First-principles data

We ran PBEsol on rhombohedral CrRbS₂ (R3m, #160) and found that its frequency of the lowest Γ-point optical mode (negative values denote imaginary frequencies) is 87.25 cm-1. We ran HSE06 on BaSrFe2Rh2P4 (C222) and found that its longitudinal wave speed c_L in a polycrystal is 5.412 km/s, its S-wave velocity of the polycrystalline material is 3.143 km/s and its Debye temperature from elastic constants is 396.4 K. We ran optPBE-vdW on rhombohedral AuNb₂C (R3m, #160) and found that its E_f is -0.45 eV atom⁻¹. We ran r2SCAN on cubic Pd₇V (Fm3̄m, #225) and found that its atomic volume is 14.8 Å³ per atom.